Simulation summary

DFT (PBEsol) predicts that the (11-20) surface of Sr2OS [R-3m] (7.9 Å film) (remark: doubtful: it includes the strain energy of another functional's geometry) has a surface energy σ of 0.69 J/m2.
DFT (PBEsol) predicts that 15R-zinc sulphide(11-20) surface (3.8 Å film) has a surface energy σ of 0.42 J/m2.